Computed values

Q: What does PBEsol on HSE06 geometries give for the Ge_{Al}–O_{N} center in AlN (Q = +1, S = 1/2, point group ~Cs) (remark: this charge is never the stable one)?
A: The total aluminum spin population is 0.09 electrons, the total germanium spin population is 0.40 electrons, the total nitrogen spin population is 0.35 electrons and the total oxygen spin population is 0.17 electrons.

Task: estimate the HSE06 result for the Ge_{Al}–Zn_{Al} center in α-Al2O3 (defect charge -1, electron spin 1/2, point symmetry ~C3) (remark: this charge is never the stable one).
Answer: total aluminum spin population 0.02 electrons, total germanium spin population 0.41 electrons, total oxygen spin population 0.57 electrons and total zinc spin population 0.00 electrons